| Crystal | Space group | System | Theory | C$_{33}$ [GPa] | C$_{44}$ [GPa] | ν$_{VRH}$ | Polycrystalline P-wave velocity [km s⁻¹] | Polycrystalline transverse sound velocity [km s⁻¹] | θ$_D$ from the mean sound velocity [K] | lab value |
|---|---|---|---|---|---|---|---|---|---|---|
| AgGaS2 | P3m1 | on the lattice of AgAlS2 | HSE06 | 196.8 | 15.87 | 0.365 | 4.800 | 2.213 | 281.2 | unstrained AgGaS2 (I-42d): Poisson's ratio 0.37, Debye temperature 255 K (T -> 0 K) |
| Ti$_4$AlC$_2$O | P$\bar{6}$m2, No. 187 | - | HSE06 | 375.8 | 130.3 | 0.189 | 9.124 | 5.649 | 817.1 | - |
| MoCr$_7$ | I4/mmm, No. 139 | P = 6 GPa | PBEsol | 547.4 | 109.1 | 0.307 | 7.609 | 4.015 | 592.4 | - |
| LaIr$_2$Al$_2$ | I4/mmm, No. 139 | - | r2SCAN | 170.4 | 51.37 | 0.289 | 4.434 | 2.415 | 300.1 | - |
| CdSn4Se5 | I4/mmm | - | PBEsol | 134.9 | 14.04 | 0.290 | 3.762 | 2.046 | 230.6 | - |
| Ba$_2$BiI | P4/mmm, No. 123 | - | WC | 99.32 | 4.99 | 0.312 | 2.839 | 1.484 | 141.6 | - |
| LiBi2NbO6 | R3 | - | PBEsol | 82.24 | 31.74 | 0.302 | 3.702 | 1.972 | 278.0 | - |
| CrSi2-type TaGe$_2$ | - | - | r2SCAN | 423.9 | 111.7 | 0.211 | 5.338 | 3.231 | 421.7 | - |